First-principles data

Formula  Symmetry  System  Functional  Remark  Result
In2Ga2PAs3  P3m1  -  r2SCAN meta-GGA  -  calculated smallest direct gap 0.170 eV
HgCd3O4  Pmmm  +1.5% axial strain in the [010] direction  PET-OMat-S (machine-learned potential)  without LO-TO splitting  highest zone-center phonon 374 cm-1
KCuS  Cmcm  -  r2SCAN meta-GGA  -  volume 31 Å³/atom
Ba2AuN  R-3m  -  HLE16  doubtful  electron effective mass 0.39 m_e
Hf2Ir6C  Fm-3m  -  vdW-DF-cx  doubtful: it includes the strain energy of another functional's geometry  formation energy -0.7 eV/atom
Cu2MgTiS2Se2  Fmm2  -  HSE06 hybrid DFT  -  formation energy -1.0 eV/atom
Li2Tl2STe2Se  C2  -  r2SCAN meta-GGA  -  hole mass (harmonic mean over directions) 0.399 m_e; highest zone-centre vibration of the computed cell 355.1 cm⁻¹; energy of mixing from Li2Tl2STe3 and Li2Tl2SSe3 in the C2 structure 5.515 meV/atom
HfTi2Fe3Al6  Imm2  -  r2SCAN meta-GGA  doubtful  electron effective mass 3.65 m_e
SrScAgTe3  Cmcm  -  r2SCANh  -  volume 29 Å³/atom
Rb2TiBr4Cl2  I4/mmm  -  DFT (PBEsol)  doubtful  hole mass (harmonic mean over directions) 1.010 m_e
TiVCo2Sb2  P-4m2  -  DFT (PBEsol)  without LO-TO splitting  highest zone-center phonon 272 cm-1
TeSe2  R-3m  +0.5% axial strain in the [1-100] direction  rev-vdW-DF2  without LO-TO splitting  highest zone-center phonon 209 cm-1